We ran PBEsol on SnSi5C6 (No. 115) and found that its volume per atom is 11.2 A^3/atom.

When CaAu4Pt2 (No. 139) is calculated with r2SCAN, the ΔH_f is -0.41 eV per atom.